DFT results

| Compound | Symmetry | Case | Method | Remark | Log10 of the vacancies per host atom needed to trap half of the Cl (100 °C) | Log10 of the vacancies per host atom needed to trap half of the Cl (400 °C) | Log10 of the vacancies per host atom needed to trap half of the Cl (800 °C) |
|---|---|---|---|---|---|---|---|
| Cu (copper) | Fm3̄m | bound vacancy–chlorine pair | r²SCAN+rVV10 on rescaled r²SCAN geometries | not checked against measurements; the small cell strains the interstitial, raising its energy | -52.6 | -29.8 | -19.2 |
| NiSi (nickel monosilicide) | Pnma | chlorine trapped by the silicon vacancy | r²SCAN+rVV10 on rescaled r²SCAN geometries | not checked against measurements; the small cell strains the interstitial, raising its energy | -55.0 | -30.5 | -19.2 |
| W | Im-3m | Cl trapped at a vacancy | r²SCAN+rVV10 on rescaled r²SCAN geometries | not checked against measurements | -104.5 | -58.4 | -37.0 |
| Pd (palladium) | Fm3̄m | bound vacancy–chlorine pair | r²SCAN+rVV10 on rescaled r²SCAN geometries | not checked against measurements; run without spin, though r2SCAN would give the crystal moments | -46.5 | -26.7 | -17.5 |
| RuSi (ruthenium monosilicide) | Pm3̄m | chlorine trapped by the ruthenium vacancy | PBEsol on rescaled r²SCAN geometries | not checked against measurements; the small cell strains the interstitial, raising its energy | -66.8 | -37.7 | -24.2 |
| Ir (iridium) | Fm3̄m | bound vacancy–chlorine pair | r²SCAN+rVV10 on rescaled r²SCAN geometries | not checked against measurements; the small cell strains the interstitial, raising its energy | -79.5 | -44.8 | -28.7 |
| Mo | Im-3m | Cl trapped at a vacancy | r²SCAN+rVV10 on rescaled r²SCAN geometries | not checked against measurements | -85.8 | -47.9 | -30.3 |
| RuAl | Pm-3m | Cl trapped at a vacancy of Al | RPBE on rescaled r²SCAN geometries | not checked against measurements; the lone vacancy reconstructs, with one Ru atom moved from its own site to a site of Al | -53.3 | -29.6 | -18.6 |